Calculated properties

Crystal	Case	Functional	Remark	Ru–Cl bond length of the newly formed bond in the product [Å]	O–Hf bond length of the newly formed bond in the product [Å]
surface-chlorinated ($\bar{1}$11)-oriented monoclinic HfO$_2$ carrying 2.3 terminally bound and 6.9 bridge-bonded Cl per nm²	reaction Cl* + RuO4 → RuO4Cl* (bound by one of its O in the place of that Cl), supercell area of 1.31 nm²	r²SCAN+rVV10	includes the strain of a crowded layer	2.35	1.99